First-principles data

diindium pentatelluride(I) was studied in r2SCAN+rVV10, where its calculated band-gap energy equals 1.02 eV.
Within hybrid DFT (HSE06), ordered Sn0.25Ge0.75Te [No. 160] is found to have a calculated band-gap energy of 0.22 eV.
Within hybrid DFT (HSE06), BaHf4S8 [R-3m] is found to have a calculated band-gap energy of 0.00 eV.
Within G0W0 with spin-orbit coupling, ordered AgIn0.5Al0.5O2 [No. 164] is found to have a calculated band-gap energy of 2.13 eV.
CrNiO8Pr2Sr2 [No. 38] was studied in hybrid DFT (HSE06) (remark: 4f levels left out), where its calculated band-gap energy equals 1.76 eV.
Within hybrid DFT (HSE06), AsGd3S2 [No. 164] is found to have a calculated band-gap energy of 0.00 eV.
Bi2Se6Sn3 [No. 166] was studied in hybrid DFT (HSE06), where its calculated band-gap energy equals 0.47 eV.
Within DD-r2SCANH with spin-orbit coupling, K2MgZnF6 [P4/mmm] is found to have a calculated band-gap energy of 11.61 eV.